| formula | space group | case | theory | remark | result |
|---|---|---|---|---|---|
| hydrogen-passivated silicon (001) 2×1 surface at +1.5% strain parallel to the surface | - | reaction Ge2H6(g) + H* → GeH3* + GeH4(g) (exchange with a surface group; the molecule's Ge atom gives one of its own H atoms to the leaving group, and takes the surface's) at a surface Si atom, 2.44 nm² cell | rev-vdW-DF2//r2SCAN+rVV10 | not checked against measurements | activation barrier (from the adsorbed state) 1.45 eV; transition-state energy (relative to the separated reactants) 1.08 eV; reverse barrier (from the adsorbed products) 1.47 eV; overall barrier (largest rise from any state to a later one, desorption included) 1.45 eV |
| HfO2 | Pca21 | C on O's site, charge +1, spin 1/2, on the O site with 4 Hf at a mean 2.18 Å, about C1 symmetry, nucleus: O with 4 Hf at 2.14 to 2.22 Å, 2.78 Å from the atom with the most spin | HSE06 hybrid DFT | the electron may be partly the host's own | principal ¹⁷O hyperfine value (smallest in size) -5.14 MHz; principal ¹⁷O hyperfine value (middle in size) -5.25 MHz; principal ¹⁷O hyperfine value (largest in size) -13.7 MHz; core-polarization part of the isotropic ¹⁷O hyperfine coupling 2.01 MHz |
| zinc-blende indium monophosphide | F4̄3m, no. 216 | W_In center | r2SCAN+rVV10 | - | distance from the W atom to its nearest neighbour, P (charge +2) 2.34 Å; displacement of the W atom from the lattice site (charge +2) 0.04 Å; distance from the W atom to its nearest neighbour, P (charge +1) 2.38 Å; displacement of the W atom from the lattice site (charge +1) 0.04 Å |
| O impurity at the hcp Ru (202̄1)[12̄10] symmetric tilt GB | - | 1.39 solute atoms per nm² | RPBE | the same calculation in r2SCAN missed its lab check | segregation energy from its most stable site in bulk Ru (negative if bound) (most stable site) -1.06 eV |
| chlorinated rutile TiO2(110), with 2.6 terminal Cl and 2.6 bridging Cl per nm² | - | surface Ti atom (bonded to 4 O and 2 Cl; 2.6 Å below the surface's top heavy atom) | r2SCAN ΔSCF on r2SCAN+rVV10 geometries | its lab check passed, but had no case like this; the substrate's Ti line converged slowly; less sure, as electrons probably drifted into a level that the hole pulls down; less sure for a transition metal in a compound | core-level Ti 2p3/2 binding-energy shift (relative to the substrate's own line) -0.13 eV; final-state (screening) part of the Ti 2p3/2 shift (relative to the substrate's own line) 0.05 eV |
| gas-phase dissociative ionization e⁻ + Co(MeCp)(CO) → Co(CO)⁺ + MeCp + 2 e⁻ | - | - | B2GP-PLYP-D3(BJ)//ωB97X-D3(BJ) | not checked against measurements; spin-contaminated | thermochemical threshold energy at 0 K 10.64 eV |
| the reaction Al(N(CH3)2)2(CH3)* → Al(N(CH3)2)2* + CH3* on Al-terminated γ-TiAl(110) | - | - | rev-vdW-DF2 | this method puts whole depositions too far uphill | reaction energy (each species adsorbed separately) 0.34 eV |
| zinc-blende indium monoantimonide | - | Na_In center | r2SCAN+rVV10 | this charge state isn't settled | distance from the Na atom to its nearest neighbour, Sb (charge 0) 2.92 Å; displacement of the Na atom from the lattice site (charge 0) 1.33 Å; distance from the Na atom to its nearest neighbour, Sb (charge -2) 3.02 Å; displacement of the Na atom from the lattice site (charge -2) 2.48 Å |
| Sc₃P | Pnma, no. 62 | r2SCAN structure, axes c < a < b | r2SCAN + Boltzmann transport with a constant relaxation time | this method missed its lab check on Hall coefficients for a constant mean free path; the mean Hall coefficient's sign depends on the scattering that is assumed | ordinary weak-field Hall coefficient at 295 K (negative if electron-like) (field along a) 9.09 ×10⁻¹⁰ m³/C; ordinary weak-field Hall coefficient at 295 K (negative if electron-like) (field along b) -7.04 ×10⁻¹⁰ m³/C; ordinary weak-field Hall coefficient at 295 K (negative if electron-like) (field along c) 32.5 ×10⁻¹⁰ m³/C; ordinary weak-field Hall coefficient at 295 K (negative if electron-like) (averaged over directions) 11.5 ×10⁻¹⁰ m³/C |
| a-In–Ga–Zn–O with cation ratio In:Ga:Zn = 5:1:6 | - | Zn atom (bonded to 4 O at 1.90 to 2.11 Å), defect-free, quenched sample 4 | LAK on r2SCAN geometries | such values missed their lab check; a learned potential made the glass | quadrupole coupling C_Q of ⁶⁷Zn 29.3 MHz |
| gas-phase reaction AlHMe2 → AlMe2 + H | - | - | PBE0-D3(BJ) | not checked against measurements | bond dissociation enthalpy at 298 K 335.1 kJ/mol; reaction entropy at 298 K and 1 bar 110 J/(mol K) |
| gaseous IrF4 | - | name: iridium tetrafluoride | PBE0-D3(BJ)//ωB97X-D3(BJ) | not checked against measurements; a ground state's spin is unsure | adiabatic ionization energy 12.02 eV |
| wurtzite GaN with a gallium vacancy at a 180° domain wall on the (101̄0) plane | - | the zigzag inversion boundary IDB*, charge -3, one defect per 99 Å² of wall | PBEsol on r2SCAN+rVV10 geometries | not checked against measurements; uncorrected for its images' field, which can attract the wall | binding energy to the wall (positive if they attract) 0.614 eV; size of its energy difference between the two domains 0.000 eV |
| the reaction CH2N* → CH2* + N* on Mo(321) | - | - | r2SCAN+rVV10//rev-vdW-DF2 | not checked against measurements | reaction energy (each species adsorbed separately) -0.28 eV |
| reconstructed, initially bare β-Ga₂O₃(010) surface with 0.7 HF/nm² adsorbed | - | reaction HF(g) → HF(surface, split or whole), 1.37 nm² cell | RPBE//r2SCAN+rVV10 | not checked against measurements; a rebuilt layer, which a real surface needn't reach | mean reaction energy (from zero up to this coverage) -1.60 eV |
| low-density amorphous InGaZnO₄ (4.75 g/cm³) | - | O atom (bonded to 3 In; 2.03 Å from the defect) at interstitial H (charge +1; as a hydroxyl; nearest metals Ga at 2.5 Å, In at 2.8 Å, In at 2.9 Å, In at 3.0 Å and In at 3.0 Å) | LAK on r2SCAN geometries | such values missed their lab check; a learned potential made the glass; includes a lasting rearrangement of the glass | quadrupole coupling C_Q of ¹⁷O 3.37 MHz |